Simulation summary

Within r²SCAN, cleavage through a sheet of S on Cu sites in the (111) plane of Cu in Fm-3m (9.04 S per nm² or 1 per 2 primitive cells of the plane, neutral cell, cut between atomic planes 2.06 Å apart) (remark: not checked against measurements) is found to have a W<sub>sep</sub>(with S) − W<sub>sep</sub>(pure) per S atom for rigid cleavage of -1.28 eV, a peak tensile stress in unrelaxed cleavage of 9.14 GPa and a relative change in maximum cleavage stress compared with the pristine crystal of -58.9 %.